We ran r²SCAN on the (11-20) face of hexagonal FeSc₆As₂ (P-62m) and found that its surface energy σ is 1.1 J/m^2. When the (114) face of tetragonal Ga₃Zn₃Hf (P4/mmm) is calculated with r²SCAN, the surface energy σ is 0.8 J/m^2. We ran r²SCAN on the (103) face of tetragonal RhCrTi₂ (P4/mmm) and found that its surface energy σ is 2.5 J/m^2. We ran r²SCAN+rVV10 on the (110) face of suolunite (Ca₂Si₂O₅(OH)₂·H₂O) (Fdd2) and found that its surface energy σ is 0.8 J/m^2. When the (211) face of tetragonal Be₂Na₄K₂O₅ (P4₂/mnm) is calculated with r²SCAN, the surface energy σ is 0.8 J/m^2. When the (211) face of cubic Ga₂V₃N (P4₁32) is calculated with r²SCAN, the surface energy σ is 2.0 J/m^2. We ran r²SCAN on the (13-1) face of diopside (MgCaSi₂O₆) (C2/c) and found that its surface energy σ is 1.2 J/m^2. When the (01-12) face of rhombohedral Cu₉S₅ (R-3m) is calculated with GGA-PBEsol (remark: perhaps lowered by a distortion), the surface energy σ is 0.2 J/m^2. When the (10-12) face of hexagonal IrB₃ (P6₃/mmc) is calculated with r²SCAN, the surface energy σ is 1.8 J/m^2. We ran r²SCAN on the (310) face of monoclinic Zr₅S₂ (C2/c) and found that its surface energy σ is 1.5 J/m^2. When the (100) face of triclinic Ti₄Ca₄O₁₁ (P1) is calculated with r²SCAN, the surface energy σ is 1.1 J/m^2. When the (023) face of orthorhombic HgDy₄S₂ (Cmcm) is calculated with r²SCAN, the surface energy σ is 1.0 J/m^2. We ran r²SCAN+U+rVV10 on the (310) face of orthorhombic SnTi₂O₆ (Pbcn) and found that its surface energy σ is 1.5 J/m^2. When the (10-2) face of monoclinic Sb₃Se₄ (C2/m) is calculated with r²SCAN+rVV10, the surface energy σ is 0.2 J/m^2. When the (21-30) face of hexagonal C₆O₃N₆ (P6₃/m) is calculated with r²SCAN+D4, the surface energy σ is 0.1 J/m^2. When the (10-10) face of Ti₂SiC MAX phase is calculated with r²SCAN, the surface energy σ is 1.9 J/m^2. When the (010) surface of ScO(OH) (Pmn21) is calculated with r²SCAN+rVV10, the surface energy σ is 0.9 J/m^2. We ran r²SCAN on the (100) face of face-centered cubic Pb and found that its surface energy σ is 0.3 J/m^2. In experiments on Pb (fcc, Fm-3m), the mean surface energy is 0.61 J/m² (best value, extrapolated to 0 K). When the (42-1) face of monoclinic MoGd₂O₆ is calculated with r²SCAN, the surface energy σ is 0.8 J/m^2. We ran r²SCAN on the (011) surface of HgAsP (I212121) and found that its surface energy σ is 0.4 J/m^2. When the (10-11) face of hexagonal Sr₂NO₆H₃ (P-62m) is calculated with r²SCAN+rVV10, the surface energy σ is 0.8 J/m^2. When the (100) surface of YSb3S6 (P21/m) is calculated with r²SCAN+rVV10 (remark: perhaps lowered by a distortion), the surface energy σ is 0.3 J/m^2. We ran r²SCAN on the (201) face of tetragonal Ni₄ScAs₂ (P4₂/mnm) (ISPIN = 1) and found that its surface energy σ is 1.6 J/m^2. We ran r²SCAN+rVV10 on the (230) surface of Ag2CdSiS4 (Pc) (remark: perhaps lowered by a distortion) and found that its surface energy σ is 0.5 J/m^2. When the (0001) face of brucite MgO₂H₂ (P-3m1) is calculated with r²SCAN+rVV10, the surface energy σ is 0.3 J/m^2. When the (110) face of monoclinic V₂Mg₂O₇ (C2/m) is calculated with r²SCAN, the surface energy σ is 0.7 J/m^2. We ran r²SCAN on the (211) surface of Na2BaSiS4 (I-42m) and found that its surface energy σ is 0.5 J/m^2. We ran r²SCAN on the (121) surface of Ag2GaAlSe4 (I-4) and found that its surface energy σ is 0.5 J/m^2. We ran r²SCAN on the (151) face of orthorhombic RhMn₂ (Cmcm) and found that its surface energy σ is 2.0 J/m^2. We ran r²SCAN on the (201) face of monoclinic V₃Ti₂C₄ (C2/m) and found that its surface energy σ is 2.4 J/m^2. We ran r²SCAN on the (015) face of orthorhombic Mn₃Mo₃B₈ (Pmm2) and found that its surface energy σ is 2.2 J/m^2. We ran r²SCAN+rVV10 on the (30-1) surface of Zn2Si2AsP3 (C2) and found that its surface energy σ is 1.1 J/m^2.